Task: estimate the r²SCAN result for a (110)-oriented tetragonal Pt2Au surface (I4/mmm) (4.0 Å slab).
Answer: mean nearest-neighbor separation 2.736 angstrom, separation of the film's two opposite outermost atomic planes 2.136 angstrom and minimum atomic pair distance r_min 2.668 angstrom

Task: estimate the r²SCAN+rVV10 result for a Ti-for-vanadium substitution in tetragonal CaV2O4 (I4_1/amd) (1-in-8 replacement).
Answer: total magnetic moment per cell 1 Bohr magnetons and maximum spin magnetic moment on a single atom 1.951 Bohr magnetons

Q: What does SG4 give for tetragonal Mg3La4Ge (P4/mmm)?
A: The volume per atom is 28.7 A^3/atom.

Task: estimate the LDA result for tetragonal CaAuPb2 (P4/nmm).
Answer: theoretical electronic band gap 0.00 eV

Q: What does HSE06 give for a La-for-Bi substitution in cubic Cs2LiBiCl6 (Fm-3m) (1-in-4 replacement)?
A: The theoretical largest energy gap near the Fermi level is 4.606 eV and the theoretical energy gap between occupied and unoccupied states is 4.606 eV.

Task: estimate the HSE06 result for a (001)-oriented orthorhombic Au6Ag5In surface (Immm) (18.2 Å slab).
Answer: density of states within about 0.2 eV of the Fermi energy 0.241 states/eV per atom

Task: estimate the MACE-MPA-0 (machine-learned potential) result for rhombohedral MgSc4AgZn2 (R-3m).
Answer: C44 25.89 GPa, Poisson's ratio (Hill) 0.284, longitudinal wave velocity of the polycrystalline aggregate 4.765 km s⁻¹, shear sound speed (polycrystalline) 2.618 km s⁻¹ and θD from the mean sound velocity 319.2 K

Task: estimate the r²SCAN result for monoclinic In4Ga2SbP5 (C2).
Answer: E_form -0.34 eV per atom